{"formula": "chalcopyrite MgSnP2", "xc": "HSEsol", "electronic part of the relative permittivity (εel)": 7.86, "lowest optical phonon frequency at Γ [cm-1]": 89, "top of the phonon spectrum at Γ with the LO–TO correction applied [cm-1]": 397}
{"formula": "tetragonal Cs3IO5", "sg": "P4/nmm, #129", "xc": "r2SCANh", "electronic part of the relative permittivity (εel)": 2.83, "lowest optical phonon frequency at Γ [cm-1]": -51, "top of the phonon spectrum at Γ with the LO–TO correction applied [cm-1]": 828}
{"formula": "scheelite-type LaAsO4", "xc": "r2SCANh", "electronic part of the relative permittivity (εel)": 3.57, "lowest optical phonon frequency at Γ [cm-1]": 114, "top of the phonon spectrum at Γ with the LO–TO correction applied [cm-1]": 902}
{"formula": "K2V3O8", "sg": "P4bm", "xc": "HSE06, on the structure from r2SCAN+U", "electronic part of the relative permittivity (εel)": 3.15}
{"formula": "monoclinic Mg2Ge3O8", "sg": "C2/m, #12", "xc": "r2SCANh", "electronic part of the relative permittivity (εel)": 3.18, "lowest optical phonon frequency at Γ [cm-1]": 180, "top of the phonon spectrum at Γ with the LO–TO correction applied [cm-1]": 798}
{"formula": "erbium aluminum garnet (Er3Al5O12)", "xc": "r2SCANh", "electronic part of the relative permittivity (εel)": 3.29, "lowest optical phonon frequency at Γ [cm-1]": 93, "top of the phonon spectrum at Γ with the LO–TO correction applied [cm-1]": 890}
{"formula": "triclinic RaTi6O13", "sg": "P-1, #2", "xc": "r2SCANh", "electronic part of the relative permittivity (εel)": 5.25, "lowest optical phonon frequency at Γ [cm-1]": 68, "top of the phonon spectrum at Γ with the LO–TO correction applied [cm-1]": 883}
{"formula": "tetragonal ordered Ba0.25Sr0.75ZrO3", "sg": "P4/mmm, #123", "xc": "r2SCANh", "electronic part of the relative permittivity (εel)": 4.08, "lowest optical phonon frequency at Γ [cm-1]": -49, "top of the phonon spectrum at Γ with the LO–TO correction applied [cm-1]": 797}